Calculations on the reaction cyclo[C(CH2)CHCHCHCH]* → cyclo[C(CH)CHCHCHCH]* + H* on Rh(100) with r2SCAN+rVV10//rev-vdW-DF2 (remark: not checked against measurements) yield a Δ_rE for separately adsorbed species of 0.23 eV.

Calculations on CH4(ads) → CH3(ads) + H(ads) over CH3-precovered (7.7 per nm²) Al/Co-terminated CoAl(110) (in-plane cell area 0.91 nm²) with optB88-vdW//rev-vdW-DF2 (remark: not checked against measurements; the program warned about an electronic state) yield a Δ_rE for separately adsorbed species of 0.90 eV.

Calculations on the elementary step HCl* → Cl* + H* on the Si-terminated IrSi(011) surface in the b < a < c axis setting, bearing 10.2 pre-adsorbed P per nm² (in-plane cell area 1.57 nm²) with RPBE//rev-vdW-DF2 (remark: not checked against measurements; the surface itself rearranges; the layer rearranges into a higher form than its reference, and a lower one may exist; an adsorbed state may be short-lived) yield a Δ_rE for separately adsorbed species of -0.04 eV.

Calculations on the reaction Si-N + HBr → Si-Br + H-N of one molecule with one Si-N bond in amorphous Hf2Si2O5N2 (at one 1.78 Å bond picked for a low transition state, with the attacked Si bonded to 2 O and 2 N, and the leaving N to 1 Si and 3 Hf at angles of 98°, 112° and 136° to the bond) with rev-vdW-DF2 on r2SCAN+rVV10 geometries (remark: the same calculation in r2SCAN+rVV10 missed its lab check on reaction energies; a learned potential made the glass; other bonds change too; the search is unsure in glasses with a metal) yield a Δ_rE relative to the infinitely separated molecule and glass, negative if exoergic of 0.48 eV.